DFT results

Bi4Ga7P2Sb (R3m)
functional: r²SCAN+rVV10
calculated band gap: 0.00 eV

rhombohedral Al4C3 (R-3m)
functional: evGW0@r²SCAN
calculated band gap: 2.13 eV
observed: band gap 3.0 eV (approximate value)

ordered In2.5Ga0.5S4 (I-4), under 8 GPa pressure
functional: HISS
calculated band gap: 0.00 eV

Al4CuNiRh6 (I4/mmm), ε_biax = -2.25% in the (100) plane, all other strains zero
functional: r2SCAN meta-GGA
calculated band gap: 0.00 eV

In4Se3S (R3m), +0.5% uniaxial strain along [11-20]
functional: RS-DDH
calculated band gap: 1.26 eV

AgAsCaS4 (I-4)
functional: AM05
calculated band gap: 1.57 eV

Cl6HgPt (C2/m), -3% uniaxial strain parallel to [001]
functional: RS-DDH
calculated band gap: 3.09 eV

GaScSr (P4/nmm)
functional: HSE06 hybrid DFT
calculated band gap: 0.29 eV